AlN (aluminium nitride), substitutional Be on the Al site complexed with substitutional Ca on the Al site (Be(Al)–Ca(Al)), charge -1, spin 1/2, about C1 symmetry, nucleus: Ca with 5 N at 2.18 to 2.92 Å, part of the defect, 2.21 Å from the atom with the most spin / r2SCAN on HSE06 geometries / ⁴³Ca nuclear quadrupole coupling constant: -2.19 MHz / N↑ − N↓ in the atom's Voronoi cell: 0.051 electrons
Mo replacing Si at the (131) twin boundary of C54-type TiSi₂, areal solute density 2.74 atoms/nm², lattice parameters ordered a < b < c / r2SCAN + Landauer transport (remark: this method missed its lab check on pure metals' clean boundaries; may not be converged) / impurity-induced excess boundary resistance (resistance × area): 0.37 fΩ m² / areal resistance: 2.31 fΩ m² / mean reflection coefficient for electrons: 59.1 % / specific Landauer conductance (per unit area): 0.2552 ×10¹⁵ S/m²
In/F co-doped BaTiO₃ perovskite (1 In replacing Ti and 1 F replacing O per 8 f.u.), minimum-energy configuration among those sampled, fully optimized, P1 symmetry, a ≤ b ≤ c in pseudocubic notation, monodomain, clamped-cell response at 0 K / r2SCAN+rVV10 with PBEsol's Born charges and ε∞ (remark: this method missed its lab check; the cell is polar, so this may be a frozen ferroelectric's response) / orientationally averaged static dielectric constant: 34.8 / ε_s along a: 41.4 / static dielectric constant along b: 30.7 / total (ionic + electronic) dielectric constant in the c direction: 32.3
germanium (100) surface (2×1) whose dimers each carry one hydrogen atom and one OH group, with all the groups on the same side of the row, Si atom (in C4H12NSi; bonded to 2 H and N, and to O of the surface) of the adsorbed product of the step O-H* + SiH2(NEt2)2 → O-SiH2(NEt2)* + HNEt2, 0.78 nm⁻² coverage / r2SCAN+rVV10 (remark: the product may have lower forms) / bond distance R(Si–H): 1.49 Å / bond distance R(Si–N): 1.75 Å / adsorbate–surface Si–O bond length: 1.62 Å / z − z(top heavy atom of the adsorbate-free surface): 0.7 Å
amorphous oxide with a metal composition of In:Ga:Zn = 5:1:3, O atom (bonded to 2 In and 2 Zn; to 3 In and 2 Zn without the defect; 3.25 Å from the defect) at interstitial H (charge +1; as a hydroxyl; nearest metals Ga at 2.3 Å, In at 2.5 Å, Ga at 2.8 Å, In at 2.9 Å and Zn at 3.0 Å) / LAK on r2SCAN geometries (remark: such values missed their lab check; a learned potential made the glass; includes a lasting rearrangement of the glass; the sign means little, as η is near 1) / ¹⁷O QCC (C_Q): -1.73 MHz
amorphous oxide with a metal composition of In:Ga:Zn = 1:2:1, O atom (bonded to 1 In and 2 Ga; 3.25 Å from the defect) at an O vacancy (charge 0; the missing O was bonded to 1 In, 1 Ga and 1 Zn; nearest metals Ga at 1.6 Å, Zn at 1.8 Å, In at 2.5 Å, Zn at 3.2 Å and Ga at 3.3 Å) / r²SCAN (remark: not checked against measurements; a learned potential made the glass; with the core hole its sign may differ) / initial-state O 1s core-level binding energy shift relative to the O average in the defect-free film: -0.08 eV / ΔE_B(O 1s, initial state) with respect to the same site in the defect-free cell: -0.29 eV
the reaction SiHF2* → SiHF* + F* on Co/Si-terminated CoSi2(110) / optB88-vdW//rev-vdW-DF2 (remark: not checked against measurements) / ΔE_rxn (species adsorbed separately): 0.33 eV
orthorhombic Si₂N₂O (disilicon dinitride oxide) (Cmc2₁, No. 36), substitutional Cr on the Si site (Cr(Si)), charge +1, spin 1/2, about C1 symmetry, nucleus: Si with 1 O at 1.61 Å and 3 N at 1.71 to 1.76 Å, 2.97 Å from the atom with the most spin / PBEsol on HSE06 geometries / N↑ − N↓ in the atom's Voronoi cell: 0.005 electrons
Zn-doped InSb (F-43m, 4.5×10²⁰ cm⁻³, 3.12% of In sites substituted), without spin-orbit coupling, r2SCAN+rVV10 cell size and shape kept as before doping, periodically spaced neutral dopants / LAK on r2SCAN geometries (remark: the same calculation in HSE06 missed its lab check) / calculated carrier-induced bandgap shift at matched hole density (undoped host, uniform neutralising background): -0.002 eV / optical band gap widening (undoped host, same hole concentration, jellium background): 0.397 eV / optical effective mass of the undoped host with the same number of holes in a jellium background: 0.381 m_0 / unscreened plasma energy E_p of the host crystal with the same hole density compensated by jellium instead of dopant ions: 1.28 eV
hydroxylated α-Al₂O₃(0001) (15.3 bridging OH/nm²), surface O atom (bonded to H and 2 Al, and to Al of the adsorbate; donating 2 H bonds to O; 0.1 Å above the adsorbate-free surface's top heavy atom) beside intact adsorbed AlH3(NMe3), 0.73 nm⁻² coverage / r2SCAN+rVV10 / bond distance R(O–H): 0.98 Å / shortest O–Al bond: 1.89 Å / maximum O–Al bond length: 2.10 Å / O–Al bond length to the adsorbate: 1.99 Å / H···O length of the shortest donated hydrogen bond: 2.01 Å
HfZrO₄ (hafnium zirconate) (Pc, No. 7), substitutional Sc on the Hf site (Sc(Hf)), μ_tot(q = +1) = 2 μB, μ_tot(q = 0) = 1 μB / HISS (remark: the same atoms are lower as another defect; such values missed their lab check) / FWHM at 0 K of the luminescence from electron capture by a centre of charge +1: 0.59 eV
intermediate of the gas-phase protolysis SiH(N(CH3)2)3 + HBr → SiHBr(N(CH3)2)2 + HN(CH3)2, multiplicity = 1, with the newly formed H-N bond, the pre-existing Si-N bond and no other reacting bond / ωB97M-V//ωB97X-D3(BJ) (remark: not checked against measurements) / ΔH(298 K) relative to separated reactants: -58.0 kJ mol⁻¹
amorphous oxide with a metal composition of In:Ga:Zn = 5:1:6, Zn atom (bonded to 4 O; 3.57 Å from the defect) at interstitial H (charge -1; as H on metal; nearest metals Zn at 1.7 Å, Zn at 1.8 Å, Zn at 2.9 Å, Zn at 2.9 Å and In at 3.1 Å) / r²SCAN (remark: such values missed their lab check; a learned potential made the glass; usually not the lowest form at this charge) / ⁶⁷Zn quadrupole coupling constant (C_Q): 27.8 MHz / asymmetry η_Q of the quadrupole coupling tensor: 0.63
amorphous oxide of In and Zn in the atomic ratio 1:5, O atom (bonded to 4 Zn; 3.03 Å from the defect) at an O vacancy with one H 2.2 Å away (charge -1; as H on metal; the missing O was bonded to 4 Zn; the metals nearest to the vacant site are Zn at 1.6 Å, Zn at 1.6 Å, Zn at 1.9 Å, Zn at 2.3 Å and Zn at 3.4 Å) / LAK on r2SCAN geometries (remark: such values missed their lab check; a learned potential made the glass; it may ionize in a larger cell; metals trap two of the electrons, and in HSE06 such forms are almost never as stable as charge +1) / ¹⁷O QCC (C_Q): -3.13 MHz
GaAs (gallium(III) arsenide), As-on-Ga antisite complexed with substitutional Sn on the Ga site (As(Ga)–Sn(Ga)), charge 0, spin 1/2, about Cs symmetry, nucleus: As with 2 Ga at 2.45 Å and 1 Sn at 2.57 Å, 3.24 Å from the atom with the most spin / PBEsol on HSE06 geometries (remark: the isotropic part lacks core polarization; in a test radical the isotropic part was over 25% off the all-electron value) / A_iso(⁷⁵As): 79.4 MHz / ⁷⁵As anisotropic hyperfine constant b (A∥ = a + 2b): 5.24 MHz
CH3 adsorbed on Si-terminated NbSi2(10-12) precovered with 7.8 CH3 per nm², surface cell area 1.53 nm² / rev-vdW-DF2 (remark: the surface itself rearranges; the layer rearranges into a higher form than its reference, and a lower one may exist; may include a further rebuilding of the surface) / shortest C–Si bond length between adsorbate and surface: 1.91 Å / shortest C–Nb bond length between adsorbate and surface: 2.74 Å / shortest H–Nb bond length between adsorbate and surface: 2.10 Å / length of the longest C-H bond within the adsorbed species: 1.14 Å
In3AlAs4 (P-43m), Er on In's site, an ordered alloy, with the pure elements as reservoirs / HSE (remark: the guest's 4f shell is frozen; not checked against measurements) / formation energy with the Fermi level at midgap: -1.14 eV / stable charge state q at midgap E_F: 0.00 e / formation energy at the VBM for charge state 0: -1.14 eV
gas-phase formation of SiH(CH₃)₃ and GeH₃Cl from SiCl(CH₃)₃ and GeH₄ via ligand exchange / transition-state theory with Eckart tunneling on PW6B95-D3(BJ)//ωB97X-D3(BJ) (remark: not checked against measurements) / log₁₀[k_∞(100 °C)/(cm³ molec⁻¹ s⁻¹)]: -41.5 / log₁₀[k_∞(200 °C)/(cm³ molec⁻¹ s⁻¹)]: -35.5 / log₁₀[k_∞(300 °C)/(cm³ molec⁻¹ s⁻¹)]: -31.5 / log₁₀[k_∞(400 °C)/(cm³ molec⁻¹ s⁻¹)]: -28.7
monoclinic hafnium dioxide, substitutional Ba on the Hf site complexed with substitutional S on the O site (Ba(Hf)–S(O)), charge -2, on the O site with 3 Hf at 2.04 to 2.14 Å, atom: S with 4 Hf at 2.40 to 3.22 Å, 9 O at 2.63 to 3.07 Å and 1 Ba at 2.87 Å, part of the defect / r²SCAN / QTAIM atomic charge of S in the ground state: -1.16 e
the reaction CH3OH* → CH2OH* + H* on Rh(111) precovered with 1.3 hfac per nm², 1.57 nm² cell, hfac: hexafluoroacetylacetonate / rev-vdW-DF2 (remark: this method missed its lab check on clean surfaces' barriers; the clean surface's cell may differ in width) / ΔE_TS relative to the clean surface (gas-phase reference for both): -0.40 eV
the reaction NO* → N* + O* on Pt(111) / r2SCAN+rVV10//rev-vdW-DF2 (remark: the same calculation in rev-vdW-DF2 missed its lab check) / transition-state energy relative to the adsorbed reactant: 2.09 eV
cubic Pd (palladium) (Fm3̄m, No. 225), F at a vacancy trap site, equilibrated vacancies, P_F₂ = 1 bar, provided no compound phase forms / RPBE on rescaled r2SCAN geometries (remark: not checked against measurements; run without spin, though r2SCAN would give the crystal moments) / log10 of the equilibrium concentration of dissolved F in atoms per host atom at 100 °C: -4.4 / log10 of the equilibrium concentration of dissolved F in atoms per host atom at 400 °C: -3.3 / log10 of the equilibrium concentration of dissolved F in atoms per host atom at 800 °C: -2.7
bare monoclinic ZrO2(-111), surface Zr atom (bonded to 5 O, and to C of the adsorbate; 0.9 Å below the adsorbate-free surface's top heavy atom) beside the adsorbed product of the step ZnEt* → Zn* + Et* (earlier: ZnEt2 dissociates at its bond to Et), coverage 0.75 per nm² / r2SCAN ΔSCF on r2SCAN+rVV10 geometries (remark: its lab check passed, but had no case like this; the product may have lower forms; less sure for a transition metal in a compound) / Zr 3d5/2 relative binding energy (substrate line set to zero): -0.07 eV / Zr 3d5/2 initial-state shift vs. the substrate line: -0.13 eV / final-state contribution to the Zr 3d5/2 core-level shift relative to the substrate peak: 0.06 eV
α-cristobalite SiO2(101) with 4.9 single silanols per nm², band of the antisymmetric C-H stretch of CH3 bonded to Si (4 modes per cell) at the reacting site after the step O-H* + SiMe3(NEt2) → O-SiMe2(NEt2)* + CH4, 1.6 nm² cell / GGA-PBEsol (remark: not checked against measurements; the product may have lower forms; rough, from few k-points) / sum of the two in-plane components of the infrared intensity per cell: 8.5 km/mol